Computed values

monoclinic ZrO2 (P21/c), defect pair of Cl substituting for O and Sc substituting for Zr, charge +1, spin 1/2, on the O site with 3 Zr at a mean 2.09 Å, about C1 symmetry, nucleus: Zr with 7 O at 2.04 to 2.27 Å, 2.18 Å from the atom with the most spin by PBEsol on HSE06 geometries (remark: this charge is never the stable one) => quadrupole coupling eQVzz/h of ⁹¹Zr 11.0 MHz, net spin on the atom (in its Voronoi cell) -0.012 electrons
HfZrO4 (Pc), defect pair of C substituting for O and Y substituting for Hf, polar orthorhombic phase, Hf and Zr in alternate (001) planes, charge 0, spin 1/2, on the O site with 2 Hf and 2 Zr at a mean 2.19 Å, about C1 symmetry, nucleus: Zr with 7 O at 1.99 to 2.28 Å, 4.54 Å from the atom with the most spin by PBEsol on HSE06 geometries (remark: this charge is never the stable one; the sign means little, as η is near 1) => quadrupole coupling eQVzz/h of ⁹¹Zr -29.9 MHz